Simulation summary

With RPBE on r2SCAN geometries, we obtain for Mo on Ir's site at the top of the slip by 1/6[11-2] on (111) in Ir (Fm-3m, cubic) (remark: not checked against measurements) a segregation energy at the site closest to the fault plane (negative = bound) of 0.058 eV and a segregation energy at the lowest-energy site near the fault (negative = bound) of -0.144 eV.
Calculations on gaseous Co(CO)2(NO)(OH2)⁻ (doublet, in loosely held pieces, anion of: aquadicarbonyl(nitrosyl)cobalt) with ωB97X-D3(BJ) yield a net atomic charge of cobalt in the Hirshfeld scheme of -0.13 e and a Hirshfeld spin population on the Co atom of -0.74.
Calculations on the reaction O-H* + Ru(dmpd)2 → O-Ru(dmpd)* + Hdmpd (Ru(dmpd)2 = bis(2,4-dimethylpentadienyl)ruthenium) on β-phase Si3N4(0001) covered by 6.0 OH and 6.0 NH per nm² (1.50 nm² periodic slab, gas held at 10 Pa) with transition-state theory on optB88-vdW//r2SCAN+rVV10 (remark: r2SCAN+rVV10 missed its lab check on sticking probabilities; a lower path may exist; the saddle may be that of another motion; the slab has a lower form) yield a log10 of net reaction events per site per second at 150 °C, disregarding competing reactions of -2.5, a log10 of net reaction events per site per second at 250 °C, disregarding competing reactions of -1.1, a log10 of net reaction events per site per second at 350 °C, disregarding competing reactions of -0.8 and a log10 of net reaction events per site per second at 450 °C, disregarding competing reactions of -0.8.
Calculations on the band of the rock of CH3 bonded to Si (mixed with the wag of SiH2 bonded to C and Ge; 2 modes per cell) at the reacting site after the step SiH3CH3(g) → SiH2CH3* + H* (at the two atoms of one dimer (bare Si and bare Ge)) on clean Si(001)-2×1 (2.4 nm² cell) with r2SCAN+rVV10 (remark: not checked against measurements; this method's intensities are noisy on Si and Ge, and weak ones by twofold or more; the product may have lower forms) yield an infrared intensity per cell for polarization perpendicular to the surface of 110 km/mol.